Simulation summary

According to r2SCAN, Zn8S6TeSe (Pm) has an onset of strong absorption (10 per μm) of 3.871 eV, a reflectance at 589 nm of 19.83 %, a refractive index at 589 nm of 2.605, an extinction coefficient at 589 nm of 0.001, a refractive index at 193 nm of 2.595 and an extinction coefficient at 193 nm of 2.002.